Simulation summary

Task: estimate the r2SCAN meta-GGA result for Ti9C2O4 (P-3c1).
Answer: E_f -1.81 eV per atom